Computed values

| formula | space group | system | functional | workfunction [eV] |
|---|---|---|---|---|
| TiCo | Cmcm | (0 0 1) facet, 7.9 Å slab | r2SCAN+rVV10 | 4.47 |
| MgScCu2 | - | (10-10) slab, thickness t ≈ 11 Å (ordered-cell indices), Pd substitution at the outermost Cu sites | HSE06 | 3.62 |
| MoAlSb | - | (100) slab, approx. thickness 9 Å, Tl instead of the outermost Al | r2SCAN | 4.09 |
| V3Ni2 | I4/mmm | (110) surface, 7.0 Å film | PBEsol | 4.39 |